Calculated properties

At the DFT-PBE level, orthorhombic TiIrGe2 in Pmn2_1 (in the unit cell of TiNiGe2) shows a DOS within ~0.2 eV of EF of 0.543 states/eV per atom.
At the DFT (r2SCAN) level, CsCl-type MgSc shows a DOS within ~0.2 eV of EF of 1.070 states/eV per atom and a mean Fermi velocity ⟨vF⟩ of 3.714 10⁵ m/s.
At the DFT-PBEsol level, rhombohedral HfTiC in R3m shows a DOS within ~0.2 eV of EF of 0.577 states/eV per atom and a mean Fermi velocity ⟨vF⟩ of 3.255 10⁵ m/s.
According to DFT-PBEsol, trigonal Cr5P4I4 in P3m1 (ε_biax = +3% in the (0001) plane, all other strains zero) has a total magnetic moment per atom of 1.00 μB/atom.
According to DFT-PBEsol, orthorhombic Ba2SrTi3O9 in Amm2 (ε_biax = -1.5% in the (001) plane, all other strains zero) has an electron effective mass of 0.58 m0.
According to MS2, monoclinic CoGe2NiSi4 in Pm (remark: doubtful: it includes the strain energy of another functional's geometry) has an E_f of 0.05 eV/atom.
According to PET-OMAD-S (machine-learned potential), monoclinic CuCo2AlO4 in C2/m (remark: without LO-TO splitting) has a highest-frequency Γ mode without LO–TO splitting of 619 1/cm.
At the MACE-MPA-0 (machine-learned potential) level, Sr2HfRuO6 in C2/m (-0.5% biaxial strain in the (100) plane) shows a volume per atom of 13.2 Å³/atom.
According to SevenNet-l3i5 (machine-learned potential), tetragonal KBiZr2O6 in P4/mmm has an E_f of -2.46 eV/atom.
According to rev-vdW-DF2, trigonal ZnSnN2 (zinc tin nitride) in P3m1 (in the unit cell of MnSnN2) has a DOS within ~0.2 eV of EF of 0.124 states/eV per atom.
According to BLYP, ZrNbSi4 in Amm2 has a DOS within ~0.2 eV of EF of 0.441 states/eV per atom.
At the DFT (r2SCAN) level, vacancy-ordered double perovskite cesium hexachlorotellurate (+1% (001) biaxial strain) shows a min. optical phonon freq. at Γ (imag. as negative) of 42.98 1/cm, an average high-frequency dielectric constant of 3.089, a long-wavelength index of refraction (isotropic average) of 1.758 and a linear birefringence (e-ray index minus o-ray index) of 0.000.
At the revPBE level, orthorhombic Si4CGe3 in Amm2 (remark: doubtful: it includes the strain energy of another functional's geometry) shows an E_f of 0.29 eV/atom.
At the MACE-MPA-0 (machine-learned potential) level, cubic Fe3AlH in Pm-3m (-0.8% strain applied along the [110] axis) shows a volume per atom of 9.8 Å³/atom.
At the DFT-PBE level, tetragonal La2AuAgAl6 in P4mm (+2% strain along [010], no Poisson relaxation) shows a DOS within ~0.2 eV of EF of 0.265 states/eV per atom.
According to DFT-PBE, tetragonal LaScNb2O8 in I-4 (-3% strain applied along the [001] axis) has a directionally averaged hole effective mass (harmonic mean) of 1.685 m0.